Formula, Space group, System, Method, Result
Ge2Bi2S5, #164, -1.2% equibiaxial strain in (0001), r²SCANh, calculated smallest direct gap 1.128 eV; median energy of the optical transitions 3.260 eV
InAlCl6, C2, "+1.5% uniaxial strain along [100], other dimensions held", DFT (LDA), calculated smallest direct gap 3.647 eV